Simulation summary

tetragonal CaZn2GaSi (#119), Au-for-Ga substitution, site fraction 1/5 | r2SCAN meta-GGA | density of states within about 0.4 eV of the Fermi energy: 0.256 states/eV per atom
monoclinic V9Mo2 (#12), Zr-for-vanadium substitution (site 3 of 5), 11.1% Zr doping | v2-sregTM | density of states within about 0.4 eV of the Fermi energy: 1.334 states/eV per atom
trigonal MgYRh (#157), Zr-for-Y substitution, site fraction 1/9 | r2SCAN meta-GGA | density of states within about 0.4 eV of the Fermi energy: 0.558 states/eV per atom
trigonal Pt2Al3 (#164), Co-for-Al substitution (6-fold site), site fraction 1/18 | PBEsol+SOC | density of states within about 0.4 eV of the Fermi energy: 0.322 states/eV per atom | total spin magnetic moment of the cell: 2.138 μB | maximum spin magnetic moment on a single atom: 1.771 μB | largest orbital moment magnitude on any atom: 0.177 μB